Simulation summary

Formula; Space group; System; Theory; Remark; Specific surface energy [J m⁻²]
(01-12)-oriented Zn2GdBaGe2 surface; P-3m1; -; r2SCAN; -; 0.78
(100)-oriented spinel Al2HgS4 surface; -; -; r2SCAN; -; 0.53
(221)-oriented Zn2V3N surface; P4132; -; r2SCAN; -; 2.57
(311)-oriented spinel cadmium chromium sulfide surface; Fd-3m; -; r2SCAN; -; 0.93
(110)-oriented GaTl2LiF6 surface; Fm-3m; -; r2SCAN; -; 0.29
(001)-oriented L10 PtNi surface; -; -; r2SCAN; -; 2.37
(130)-oriented Ga5ZnTi4 surface; P4/m; -; r2SCAN; -; 1.57
(-311)-oriented ordered Hf0.875Zr0.125O2 surface; P-1; -; r2SCAN; -; 1.45
(105)-oriented FeMnCaGe2 surface; I-4m2; -; r2SCAN; -; 1.14
(11-1)-oriented RuCa3O6 surface; P21/c; -; r2SCAN; -; 1.05
(30-31)-oriented Co7W surface; P-6m2; -; r2SCAN; -; 2.65
(101)-oriented Zn3Te2Se surface; Cc; -; r2SCAN+rVV10; -; 0.46
Sr2CuO2Se; P4/mmm; (001) surface; r2SCAN; -; 0.72
(10-2)-oriented RuNiLaSrO6 surface; Pc; -; r2SCAN; may be polar; 1.37
Sc3Cu2Ga; P-3m1; (01-14) surface; r2SCAN; -; 1.40
B2 FeRh; Pm-3m; (110) surface; r2SCAN; -; 2.10